DFT-HSE06 gives CaF2-type PtAl2 (remark: not checked against measurements) a specific Sharvin conductance, (001) plane of 0.932 ×10¹⁵ S/m², a specific Sharvin conductance, (110) plane of 0.902 ×10¹⁵ S/m², a specific Sharvin conductance, (111) plane of 0.935 ×10¹⁵ S/m² and an orientation-averaged ballistic conductance per unit area of 0.922 ×10¹⁵ S/m².
ωB97X-D3(BJ) predicts that the reactant complex of the gas-phase reaction Al(CH3CH(CH3)O)(CH3)2 + cyclo[OSiH2OSiH2] → Al(OSiH2OSiH2CH3)(CH3CH(CH3)O)(CH3) (singlet; second reactant: a molecular model of a siloxane ring of two Si; surface modeled: silica) has a separation of the silicon and carbon atoms between which the reaction forms a bond of 3.64 Å and a Mayer bond order of the new Si–C bond made by the reaction of 0.00.
PBE0-D3(BJ)//ωB97X-D3(BJ) gives the gas-phase protolysis NbCl5 + CH3OH → Nb(CH3O)Cl4 + HCl (remark: the same calculation in ωB97M-V missed its lab check on activation energies) a ΔH‡ (298 K, singlet path, vs. separated reactants) of -7.0 kJ mol⁻¹.
r2SCAN + T-matrix and Boltzmann transport gives Na at a substitutional site (NaC) in cubic diamond (C) (charge state 0, 3 unpaired spins, defect concentration 1e20 cm⁻³) (remark: this method missed its lab check; leaves out scattering by the defect's spin or reorientation; rough, as a distortion around the defect is nearly unstable) a drop in κ_lat at T = 300 K of 78 % and an additional thermal resistivity at 300 K of 1.5 m K/kW.